With hybrid DFT (HSE06), we obtain for a single N-for-O substitution in amorphous-phase InGaZnO4 (remark: a learned potential made the glass; not checked against measurements, and a related check on crystals missed) a site-to-site spread (1σ) in the reaction energy of filling V_O from ½N2 (empty q = 0, filled q = -1, E_F at the CBM) of 0.42 eV and a site-to-site spread (1σ) in the reaction energy of filling V_O from ½N2 (empty q = +2, filled q = -1, E_F at the CBM) of 0.65 eV.
Calculations on the reaction O-[C4H12NSi]* + Hf(NEtMe)4 → O-Hf(NEtMe)3* + [C4H12NSi]NEtMe (Hf(NEtMe)4 = tetrakis(ethylmethylamido)hafnium) at a full inhibitor layer of bis(dimethylamino)dimethylsilane (bound by SiMe2(NMe2)2 + H* → SiC4H12N* + C2H7N; 2.1 per nm²) on amorphous SiO2 with 4.1 OH per 100 Å² of surface (A = 1.45 nm² per cell) with HSE06-D3(BJ)//r2SCAN+rVV10 (remark: not checked against measurements; an unconfirmed saddle; one patch of a glass that a learned potential made; the slab has a lower form) yield a transition-state level, with the zero of energy at the separated reactants of 1.65 eV and a barrier height measured from the adsorbed state of 2.51 eV.
With transition-state theory on rev-vdW-DF2//r2SCAN+rVV10, we obtain for the reaction MoCl5 → MoCl4* + Cl* at a full inhibitor layer of butanethiol (bound by BuSH → C4H9S* + ½ H2; 5.7 per nm²) on bare Ru(0001) (1.57 nm² cell, gas at 10 Pa) (remark: not checked against measurements; each molecule is taken to wait as the bound ion; from a constrained structure, not a true saddle; its electronic state is in doubt; the adsorbed precursor is ionized, so this holds only at about one per cell; the inhibitors move aside, over an unknown barrier; the top may be a constrained point on the way into the layer; with estimated vibrations) a log10 of net reaction events per site per second at 250 °C, disregarding competing reactions of -15.1, a log10 of net reaction events per site per second at 400 °C, disregarding competing reactions of -11.9 and a log10 of net reaction events per site per second at 550 °C, disregarding competing reactions of -9.8.
With r2SCAN on HSE06 geometries, we obtain for a divacancy (V2) (v_Si–v_Si) in c-Si (charge -1, spin 1/2, about Cs symmetry, nucleus: Si with 4 Si at 2.36 to 2.40 Å, 4.32 Å from the atom with the most spin, mean of 2 alike) (remark: the ground state is unsure; may not be the lowest state of this charge; may be spin-contaminated; not the lowest state that a search found; the isotropic part lacks core polarization) a ²⁹Si a_iso of -27.8 MHz and an anisotropic ²⁹Si hyperfine constant b (A∥ = a + 2b) of -3.94 MHz.